DFT results

magnesium mercury zinc telluride (Mg2Hg2Zn3Te7) (R3m) by PET-OMat-S (machine-learned potential) => V/N 33.0 Å3/atom
Pb3Sn2Se2Te3 (R3m) by r²SCAN => V/N 31.7 Å3/atom